r2SCAN run on BiTaS2Se2 (space group P3m1) (remark: doubtful: it includes the strain energy of another functional's geometry) finished: formation energy = -0.41 eV per atom